First-principles data

1. C18H16N4O2 (P-1): DFT-LDA (remark: doubtful) directionally averaged hole effective mass (harmonic mean) 4.306 m0
2. C10H4Cl2N4Se4 (#14), using the C10H4Cl2N4S4 cell parameters: DFT-LDA directionally averaged hole effective mass (harmonic mean) 1.951 m0
3. Pb2ZrSnO6 (lead zirconium tin oxide) (#25), +2% (001) biaxial strain: r²SCAN (remark: doubtful) directionally averaged hole effective mass (harmonic mean) 1.701 m0
4. ordered ZnSe0.125Te0.875 (#25): GLLB-SC directionally averaged hole effective mass (harmonic mean) 0.214 m0
5. ZnO (zinc oxide) (#186): GGA-PBEsol directionally averaged hole effective mass (harmonic mean) 0.360 m0 [expt.: ZnO (wurtzite, P63mc): hole mass = 0.59 m_e]
6. LaLuV2O8 (lanthanum lutetium vanadium oxide) (#119): r2SCAN+rVV10 (remark: doubtful) directionally averaged hole effective mass (harmonic mean) 1.625 m0
7. BaP2O4H4 (Ccce), -0.5% uniaxial strain along [001]: MS-B86bl directionally averaged hole effective mass (harmonic mean) 1.551 m0
8. AuAlGeSe4 (#82): GGA-PBEsol directionally averaged hole effective mass (harmonic mean) 0.218 m0, polycrystalline shear modulus in the Voigt-Reuss-Hill approximation 20.94 GPa, Hill Young's modulus EH 53.51 GPa, single-crystal elastic constant C11 56.69 GPa, single-crystal elastic constant C12 29.28 GPa